Calculated properties

At the MACE-MPA-0 (machine-learned potential) level, TiAu2 [I4/mmm] (+2.4% uniaxial strain along [100], other dimensions held) shows a lowest optical phonon at the zone centre (negative if imaginary) of 105.0 cm⁻¹.
At the DFT-PBEsol level, Ba3Sb2O8 [R-3m] (on the lattice of Ba3As2O8) shows a lowest optical phonon at the zone centre (negative if imaginary) of -57.07 cm⁻¹, a mean electronic relative permittivity of 4.081, a long-wavelength refractive index (mean over directions) of 2.020 and a birefringence (extraordinary less ordinary index) of 0.065.
According to DFT-HSE06, PbHgZn2S4 [R3m] (on the lattice of CdHgZn2S4) has a lowest optical phonon at the zone centre (negative if imaginary) of -33.11 cm⁻¹.
At the DFT-HSE06 level, In$_2$GaAlP$_3$Sb [Cm, #8] (ε$_{biax}$ = -1% in the (001) plane) shows a lowest optical phonon at the zone centre (negative if imaginary) of 61.79 cm⁻¹.
At the DFT-PBEsol level, CdHg$_2$Zn$_2$S$_5$ [R3m, #160] shows a lowest optical phonon at the zone centre (negative if imaginary) of 21.93 cm⁻¹ and a lattice thermal conductivity across the c axis at 300 K of 2.349 W/(m K).
According to PET-MAD-S 1.6+D3(BJ) (machine-learned potential), chlorine [R$\bar{3}$m, #166] has a lowest optical phonon at the zone centre (negative if imaginary) of 26.24 cm⁻¹.
At the PET-OMAD-S (machine-learned potential) level, Li2SiSSe2 [Cmc21] (on the lattice of Li2GeSSe2) shows a lowest optical phonon at the zone centre (negative if imaginary) of 51.92 cm⁻¹.
At the DFT-HSE06 level, PtAg$_3$ [Pm$\bar{3}$m, #221] (under an applied pressure of 8 GPa) shows a lowest optical phonon at the zone centre (negative if imaginary) of 124.9 cm⁻¹.
At the DFT-r2SCAN level, Mg5S2Te3 [I-4m2] (+1.8% shear strain between [110] and [001]) shows a lowest optical phonon at the zone centre (negative if imaginary) of 43.95 cm⁻¹, a mean electronic relative permittivity of 4.647 and a long-wavelength refractive index (mean over directions) of 2.156.
According to DFT-PBEsol, Y$_6$InBiO$_2$ [Fm$\bar{3}$m, #225] (uniaxial ε_[110] = +1%, ε$_⊥$ = 0) has a lowest optical phonon at the zone centre (negative if imaginary) of 65.12 cm⁻¹.
At the SevenNet-0+D3(BJ) (machine-learned potential) level, calcium hafnate [R3c, #161] shows a lowest optical phonon at the zone centre (negative if imaginary) of 149.0 cm⁻¹.
According to DFT-PBEsol, PbSnSSe [P2/m, #10] (ε$_{biax}$ = -1.6% in the (010) plane) has a lowest optical phonon at the zone centre (negative if imaginary) of -40.72 cm⁻¹.